Computed values

We ran r²SCAN+U on Li2Cr(PO4)2 (space group Cc) and found that its depth of the other spin channel's band edge below the valence band maximum is 0.61 eV and its spin splitting between the conduction band edges is 2.10 eV. When Mn3Fe2Ge3O12 garnet is calculated with r²SCAN+U, the depth of the other spin channel's band edge below the valence band maximum is 0.26 eV and the spin splitting between the conduction band edges is 0.85 eV. We ran r²SCAN+rVV10 on Hg3PaTe2Cl6 (space group P21/c) and found that its depth of the other spin channel's band edge below the valence band maximum is 2.36 eV and its spin splitting between the conduction band edges is 0.00 eV. When C14H20CoN10O8 (space group P-1) is calculated with r²SCAN+rVV10, the depth of the other spin channel's band edge below the valence band maximum is 0.85 eV and the spin splitting between the conduction band edges is 0.67 eV. We ran r²SCAN+U on KCeP4O12 (space group P21/c) and found that its depth of the other spin channel's band edge below the valence band maximum is 2.80 eV and its spin splitting between the conduction band edges is 0.89 eV. When K2Pt3US6 (space group Fmmm) is calculated with r2SCAN, the depth of the other spin channel's band edge below the valence band maximum is 0.72 eV and the spin splitting between the conduction band edges is 0.56 eV. We ran r²SCAN+U on BaPuV2O8 (space group C2/m) and found that its depth of the other spin channel's band edge below the valence band maximum is 0.76 eV and its spin splitting between the conduction band edges is 0.91 eV. When Sr6YMn(BO3)6 (space group P-1) is calculated with r²SCAN+U, the depth of the other spin channel's band edge below the valence band maximum is 0.78 eV and the spin splitting between the conduction band edges is 2.03 eV.